At the HSE06 level, O vacancy near the amorphous HfO₂/amorphous InGa₃Zn₂O₈ interface (site in the amorphous HfO₂ film, 5.5 Å off interface 2, CN = 4 (Hf)) (remark: one site in one model; shallow levels aren't counted; a nearby site is lower; a lower state of another sort isn't counted; a lower structure may be missing) shows a lowest-formation-energy charge state across the whole amorphous InGa₃Zn₂O₈ band gap of 2 e.

According to HISS, hydrogen interstitial near the heterointerface of an amorphous Al₂O₃ film on amorphous InGa₃Zn₂O₈ (host a-Al₂O₃, depth from interface 2: 4.1 Å, bonded neighbors: 1 O at q = +1, 2 Al at q = -1) (remark: one site in one model; shallow levels aren't counted) has a lowest-formation-energy charge state across the whole amorphous InGa₃Zn₂O₈ band gap of 1 e.